According to HSE06, Zn2SnPbAs2Sb2 (No. 40) has a calculated energy band gap of 0.00 eV. Measurements on In2Te3 (F-43m) at ambient pressure find a band gap of 1.0 eV (298 K). According to HISS+SOC, Bi2Te3-type diindium tritelluride (at 0.5 GPa) has a calculated energy band gap of 0.00 eV. According to HSE06, magnetite (ferrosoferric oxide) (No. 227) (-1% uniaxial strain along [110]) has a calculated energy band gap of 0.00 eV. At the HSE12s level, Sc4Hf2TlIn (No. 123) (+1.5% biaxial strain in the (001) plane, other dimensions held) shows a calculated energy band gap of 0.00 eV. At the DD-r2SCANH level, GaAl3P2Sb2 (Cm) shows a calculated energy band gap of 1.21 eV. According to r2SCAN, FeCo3 (Pmmn) (at 7.5 GPa) has a calculated energy band gap of 0.00 eV. According to HSE06+D3, Ca2PbCl6 (No. 162) (-1.5% biaxial strain in the (0001) plane) has a calculated energy band gap of 5.15 eV. At the HSE06 level, In2TiCl6 (No. 164) shows a calculated energy band gap of 2.13 eV. When unstrained CdO (Fm-3m) is measured, the optical gap is 2.1 eV (mostly optical data, may exceed electronic gap). According to HSE06, wurtzite cadmium(II) oxide (+2% uniaxial strain along [11-20], other dimensions held) has a calculated energy band gap of 1.10 eV. At the PBEsol0 level, Na2AgF3 (No. 164) shows a calculated energy band gap of 4.36 eV. According to r2SCAN+D3(BJ), K2Ga2S3Se (No. 160) has a calculated energy band gap of 0.00 eV. Experimentally, PdSe (P42/m) has a band gap of 0.2 eV (thermal gap). At the HISS level, palladium monoselenide (No. 166) shows a calculated energy band gap of 0.00 eV. At the HSE06 level, Li2InNiF8 (No. 65) shows a calculated energy band gap of 3.32 eV. At the LDA level, beta-TaRu (at 3 GPa) shows a calculated energy band gap of 0.00 eV. According to BEEF-vdW, BaK2GeSSe3 (No. 1) (on the lattice of BaAg2GeSSe3) has a calculated energy band gap of 1.61 eV. At the CAM-B3LYP level, PbAl2SnO6 (No. 38) shows a calculated energy band gap of 5.66 eV. According to HISS, VCu (No. 123) has a calculated energy band gap of 0.00 eV. According to HSE06, Cu2InBSe4 (No. 40) has a calculated energy band gap of 0.37 eV. According to HSE06+D3, alpha-tetrafluoromethane (No. 15) (at 4 GPa) has a calculated energy band gap of 12.58 eV. At the r2SCAN level, GdRu2Si2 (No. 139) shows a calculated energy band gap of 0.00 eV. According to HSE06+D3, InAlSe3 (No. 36) (+3% biaxial strain in the (010) plane, other dimensions held) has a calculated energy band gap of 1.78 eV. At the HSE06 level, Mg2SnHg2S5 (No. 160) (at 4 GPa) shows a calculated energy band gap of 0.00 eV. At the rev-vdW-DF2 level, TiMoGe (No. 62) (+2% uniaxial strain along [010]) shows a calculated energy band gap of 0.00 eV. At the PBEsol level, lanthanum orthoferrite (No. 167) (spins up-down-up-down) (remark: doubtful) shows a calculated energy band gap of 0.17 eV. As measured, PtSe2 (1T, P-3m1) has a band gap of 0.62 eV (film, bilayer, scanning tunneling spectroscopy). At the rev-vdW-DF2 level, 1T-PtSe2 (P-3m1) (+5.4% shear strain between [1-100] and [11-20]) shows a calculated energy band gap of 0.00 eV. At the PBEsol level, Y3Co2In3 (No. 189) shows a calculated energy band gap of 0.00 eV. At the r2SCAN+rVV10 level, ordered InTe0.5S0.5 (No. 46) (+2.4% biaxial strain in the (001) plane) shows a calculated energy band gap of 0.34 eV. At the vdW-DF-C09 level, SbAsSe4 (No. 2) shows a calculated energy band gap of 0.91 eV. According to r2SCAN, AlGeNO2 (No. 74) (on the lattice of ScGeNO2) has a calculated energy band gap of 0.00 eV. According to mBEEF, UFeSn (No. 189) (remark: doubtful) has a calculated energy band gap of 0.00 eV. In experiments on Nb (Im-3m), the band gap is 0 eV (a metal, no gap). At the HSEsol level, niobium metal (No. 227) shows a calculated energy band gap of 0.00 eV. At the vdW-DF2 level, Ga5N4P (No. 119) (on the lattice of Al5N4P) shows a calculated energy band gap of 0.00 eV.